Computed values

Br3CdHg3I5 in Pmm2 | PBE+D3(BJ) | energy of mixing from CdHg3I8 and CdHg3Br8 in the Pmm2 structure: -0.621 meV/atom